DFT results

Within r²SCAN+rVV10, a cubic Al(111)/rhombohedral MgB$_9$N(0001) stack is found to have a minimum distance across the interface d$_{min}$ of 2.33 Å and an interface dipole of 0.215 eV.
Within r²SCAN+rVV10, Fm-3m Cu(110) on Cmce Ta3I7(001) is found to have a minimum distance across the interface d$_{min}$ of 2.52 Å and an interface dipole of -0.315 eV.